Formula, Symmetry, Case, Functional, Remark, Result
Cu₄ZnAl₅, "P3̄m1, no. 164", (101̄0) facet, DFT (r2SCAN), -, surface energy σ 1.27 J m⁻²
Nd₄O₄Se₃, "Amm2, no. 38", -, r2SCAN+rVV10, 4f moments left out, magnetic moment per atom 0.00 Bohr magnetons per atom
Li₂NiO₃, "C2/m, no. 12", -, r2SCAN+U+rVV10, -, shear modulus 96 GPa; E 233 GPa
Nd₂HgO₄, "C2/m, no. 12", -, DFT (r2SCAN), -, ΔE for O₂ release 2.60 eV per molecule; first-step weight loss due to O₂ release 2.9 %
SrIn2As2, P63/mmc, (20-21) surface, DFT (r2SCAN), -, surface energy σ 0.72 J m⁻²
CoNi₃Si₈, "Pm3̄m, no. 221", (111) facet, RPBE, -, E_ads(H) from RPBE 0.08 eV
Sn₄GeTe₄Se, "R3m, no. 160", -, r2SCAN+rVV10, -, heat of formation -0.26 eV per atom
AgGe₃Te₄, "Pm, no. 6", -, DFT (r2SCAN), -, density ρ 6.55 g/cm³; cohesive energy 2.97 eV per atom; DOS(EF) 0.36 per eV per atom